* clean NiAl(110), surface Ni atom (bonded to 6 Al and 4 Ni, and to Cl and Ga of the adsorbate; 0.1 Å below the adsorbate-free surface's top heavy atom) beside reacted GaCl3 (split into Cl2Ga (on Al and Ni) and Cl (on Al and Ni)), coverage = 1.08/nm2: PBEsol ΔSCF on r2SCAN+rVV10 geometries (remark: its lab check passed, but had no case like this; other products may be lower) Ni 2p3/2 core-level binding energy relative to E_F (calibrated against one experimental peak) 852.54 eV, XPS chemical shift of Ni 2p3/2 from the substrate component -0.33 eV
* bare NiSi(010), in the setting Pnma, whose b is the shortest axis, surface Ni atom (bonded to 4 Si, and to Br of the adsorbate; 0.2 Å above the adsorbate-free surface's top heavy atom) beside intact adsorbed HBr, coverage 0.89 per nm²: RPBE ΔSCF on r2SCAN+rVV10 geometries (remark: its lab check passed, but had no case like this; the thin slab distorts; the surface is metastable, as it has a lower form; its calibration, in a metal, may not carry over; at best metastable, as a reacted form is lower) Ni 2p3/2 core-level binding energy relative to E_F (calibrated against one experimental peak) 852.85 eV